Computed values

In<sub>2</sub>AlP<sub>2</sub>As [P3m1], +1.6% biaxial strain in the (0001) plane by r2SCAN => electron band mass 0.09 m_0
SbGaS3 [R3m] by HSE06+D3 => electron band mass 0.40 m_0
tritin tetroxide (Sn<sub>3</sub>O<sub>4</sub>) [P2<sub>1</sub>/c], +1.5% uniaxial strain along [001], other dimensions held by LAK => electron band mass 0.55 m_0
TiPt<sub>2</sub>S<sub>2</sub>Se<sub>4</sub> [Cm] by r2SCAN+D3(BJ) => electron band mass 0.54 m_0
K2CdGeO4 [I-4] by LDA => electron band mass 0.38 m_0
NaTlZn2P2 [P-3m1] by LDA => electron band mass 0.30 m_0
titanium dioxide-B, +1% uniaxial strain along [100] by GFN1-xTB (tight binding) (remark: doubtful) => electron band mass 2.48 m_0 [observed: unstrained TiO2 (anatase, I41/amd): electron mass = 1 m_e (smallest effective mass, slightly oxygen-deficient)]
CsSnBiBr<sub>6</sub> [P-31c] by LDA => electron band mass 0.63 m_0